{"formula": "Ge3Sn2SiN8", "sg": "Pm", "xc": "vdW-DF-C09", "energy of mixing from Ge3Si3N8 and Ge3Sn3N8 in the Pm structure [meV/atom]": 18.48}